First-principles data

Crystal  System  Theory  Remark  Result
O vacancy with 2 added H atoms near the amorphous Al<sub>2</sub>O<sub>3</sub>/amorphous InGaZn<sub>4</sub>O<sub>7</sub> interface  at a depth of 6.4 Å in amorphous InGaZn<sub>4</sub>O<sub>7</sub> from interface 1  HSE06  one site in one model; one charge is only metastable; the passivant doesn't stay bonded at the defect; a nearby site is lower; a lower state of another sort isn't counted; includes a wider rearrangement of the stack; this method missed its lab check  (+2/+1) charge transition level above the VBM of amorphous InGaZn<sub>4</sub>O<sub>7</sub> 3.82 eV
near-interfacial V_O defect with one S atom added, a-HfO<sub>2</sub> on a-InGaZn<sub>4</sub>O<sub>7</sub>  at a depth of 0.6 Å in amorphous InGaZn<sub>4</sub>O<sub>7</sub> from interface 1  HSE06  one site in one model; one charge is only metastable; the glass itself may hold the carrier; includes a wider rearrangement of the stack; this method missed its lab check  (+4/+3) charge transition level above the VBM of amorphous InGaZn<sub>4</sub>O<sub>7</sub> 3.09 eV; (+2/+1) charge transition level above the VBM of amorphous InGaZn<sub>4</sub>O<sub>7</sub> 3.02 eV